Simulation summary

| formula | space group | system | functional | result |
|---|---|---|---|---|
| Sn2As2Te5 | P-3m1 | +1% biaxial strain in the (0001) plane | DFT-LDA | energy relative to the unstrained structure 1.482 meV per atom; direction-averaged in-plane stress σip (positive for tension) 0.826 GPa |
| SnPb4SeTe4 | C2/m, no. 12 | +2% [001] uniaxial strain | r²SCAN | energy relative to the unstrained structure 1.760 meV per atom; uniaxial normal stress (compression negative) 0.866 GPa |
| ordered CuZn0.5Cd0.5VO4 | C2/m, no. 12 | +4.5% equibiaxial strain in (001) | r²SCAN+D3(BJ)-ATM | energy relative to the unstrained structure 24.75 meV per atom; direction-averaged in-plane stress σip (positive for tension) 7.235 GPa |
| ordered Mg0.5Zn0.5Te | P-4m2, no. 115 | +1.5% equibiaxial strain in (100) | AM05 | energy relative to the unstrained structure 3.319 meV per atom; direction-averaged in-plane stress σip (positive for tension) 1.064 GPa |
| ordered Mg0.25Zn0.75Se0.5Te0.5 | P3m1, no. 156 | -2.4% equibiaxial strain in (0001) | r²SCAN+D3(BJ) | energy relative to the unstrained structure 10.19 meV per atom; direction-averaged in-plane stress σip (positive for tension) -2.685 GPa |
| selenium | P3_121, no. 152 | shear strain of +2.25% between the [11-20] and [0001] directions | PET-OMat-S+D3(BJ) (machine-learned potential) | energy relative to the unstrained structure 1.075 meV per atom; tangential stress 0.644 GPa |
| h-MgO | P63/mmc | +1.5% biaxial strain in the (11-20) plane | r²SCAN | energy relative to the unstrained structure 2.948 meV per atom; direction-averaged in-plane stress σip (positive for tension) 3.057 GPa |
| KAlSeTe | I2_12_12_1, no. 24 | +3.6% [010] uniaxial strain | r²SCAN+SOC | energy relative to the unstrained structure 5.030 meV per atom; uniaxial normal stress (compression negative) 1.371 GPa |